Simulation summary

## RuCoNiPt$_2$Al$_5$ [Amm2, no. 38]
DFT (PBEsol) results
remark: doubtful: it includes the strain energy of another functional's geometry
RuCoNi$_3$Al$_5$–RuCoPt$_3$Al$_5$ mixing energy (Amm2 endmembers as reference): -3.872 meV per atom